First-principles data

| formula | symmetry | case | functional | result |
|---|---|---|---|---|
| ZnAl2Se4 | I-42m, no. 121 | -2% biaxial strain parallel to (110) | DFT-r2SCAN | lowest optical phonon at the zone centre (negative if imaginary) 91.58 cm⁻¹ |
| CoNi2 | I4/mmm, no. 139 | - | r²SCAN+SOC | magnetic moment 1.1 μB per atom |
| TiCoAgCu | P4mm, no. 99 | external pressure of 4 GPa | DFT-r2SCAN | change in volume -2.582 % |
| B2CO | I-42d, no. 122 | - | vdW-DF2 | computed smallest direct gap 4.009 eV |
| Al3P2As | C222, no. 21 | external pressure of 4.5 GPa | DFT-PBEsol | computed band gap 1.1 eV |
| Ge7Si3 | R3m | - | MVS | computed smallest direct gap 1.395 eV |
| CdSiPBi | I212121, no. 24 | -1.2% uniaxial strain parallel to [010] | DFT-PBEsol | energy relative to the unstrained cell 0.555 meV/atom; uniaxial stress, positive in tension -0.561 GPa |
| ZrTi3N4 | I4/mmm | - | DFT-PBEsol | computed band gap 0.0 eV |